Computed values

Task: estimate the LDA result for InGa4P2As3 in R3m, rhombohedral.
Answer: m_h* (harmonic average over directions) 0.082 m_e

Q: What does MVS give for LiMgInO3 in Imm2 (remark: doubtful)?
A: The m_h* (harmonic average over directions) is 1.182 m_e.

Q: What does optB88-vdW give for Cu3Au3As2 in Fmmm, orthorhombic (remark: doubtful)?
A: The m_h* (harmonic average over directions) is 0.568 m_e.

Task: estimate the SOGGA result for RaBaSe2 in R-3m, rhombohedral.
Answer: m_h* (harmonic average over directions) 0.444 m_e, Voigt–Reuss–Hill shear modulus 21.40 GPa, VRH Young's modulus 54.35 GPa, stiffness matrix element C11 66.15 GPa and stiffness matrix element C12 21.59 GPa

Task: estimate the GGA-PBEsol result for AcBr2I in Cmcm.
Answer: m_h* (harmonic average over directions) 0.712 m_e, Voigt–Reuss–Hill shear modulus 16.30 GPa, VRH Young's modulus 41.99 GPa, Poisson's ratio ν_H in the Hill approximation 0.288 and longitudinal wave velocity of the polycrystalline aggregate 2.906 km/s

Task: estimate the HSE06 result for Al4PAsSb2 in Cm, monoclinic.
Answer: m_h* (harmonic average over directions) 0.232 m_e

Q: What does r²SCAN give for CsCuCdS2 in Cmme?
A: The m_h* (harmonic average over directions) is 1.490 m_e.

Q: What does r²SCAN give for HfZr2SSe5 in P3m1, trigonal?
A: The m_h* (harmonic average over directions) is 0.289 m_e.

Task: estimate the GGA-PBEsol result for CsK2InCl6 in R3 (remark: doubtful).
Answer: m_h* (harmonic average over directions) 4.911 m_e

Task: estimate the r²SCAN result for Cs2Rb2AuBr3 in Cmmm, orthorhombic (remark: doubtful).
Answer: m_h* (harmonic average over directions) 2.348 m_e

Task: estimate the GGA-PBEsol result for Ba2AgSb in R3m, rhombohedral.
Answer: m_h* (harmonic average over directions) 0.740 m_e, Voigt–Reuss–Hill shear modulus 8.93 GPa, VRH Young's modulus 23.26 GPa, stiffness matrix element C11 32.64 GPa and stiffness matrix element C12 16.44 GPa

Q: What does r²SCAN give for NaFeO3 in R-3c, rhombohedral (remark: not the ground state; doubtful: the gap is so narrow that the bands may be inverted)?
A: The m_h* (harmonic average over directions) is 5.086 m_e.

Q: What does r²SCAN give for Zn3Sn2SiP6 in C2, monoclinic?
A: The m_h* (harmonic average over directions) is 0.235 m_e.

Task: estimate the r²SCAN result for Li2BaAsP in I4mm.
Answer: m_h* (harmonic average over directions) 0.462 m_e

Q: What does r2SCAN+rVV10 give for Pb2SnI6 in R-3m (remark: doubtful)?
A: The m_h* (harmonic average over directions) is 1.986 m_e.

Q: What does GGA-PBEsol give for AgAlGeSe3S in P1, triclinic (remark: doubtful)?
A: The m_h* (harmonic average over directions) is 0.348 m_e.